Task: estimate the DFT-r2SCAN result for Sr3Cu4Ge4 (Immm).
Answer: bulk modulus K 68 GPa